- H/Si(100)-(2×1) at 1 ML coverage (one H on each dimerized Si), band of the Si-H stretch of SiH bonded to three Si (one mode per cell) at the reacting site before the step Si-H* + BCl3 → Si-BCl2* + HCl, A_cell = 1.2 nm²: rev-vdW-DF2 d_avg of the bonds involved in the stretching mode 1.505 Å
- α-cristobalite SiO₂(101) slab bearing 4.9 NH₂ per square nanometer of surface, band of the symmetric N-H stretch of weakly hydrogen-bonded NH2 bonded to Si (the higher in wavenumber of 2 such; 3 modes per cell) at the reacting site before the step N-H* + HfCl4 → N-HfCl3* + HCl, A_cell = 1.6 nm²: rev-vdW-DF2 (remark: one of several forms of this termination) d_avg of the bonds involved in the stretching mode 1.026 Å
- β-Si₃N₄(101̄0) with NH₂ and NH coverages of 4.5 and 4.5 nm⁻², band of the N-H stretch of NH bonded to two Si (6 modes per cell), A_cell = 1.3 nm²: GGA-PBEsol d_avg of the bonds involved in the stretching mode 1.027 Å
- hydroxylated α-Al2O3(0001), with 15.3 bridging OH per nm², band of the O-H stretch of weakly hydrogen-bonded OH bonded to two Al (mixed with the O-H stretch of hydrogen-bonded OH bonded to two Al; one mode per cell) at the reacting site after the step O-H* + MoF6 → O-MoF5* + HF, 1.4 nm² cell: r2SCAN+rVV10 (remark: the product may have lower forms) d_avg of the bonds involved in the stretching mode 0.962 Å, axial component of the bond's Cartesian interatomic force constant 49.0 eV/Å², relative contribution of the named vibration to the band 58 %, HB length (H...F) 2.23 Å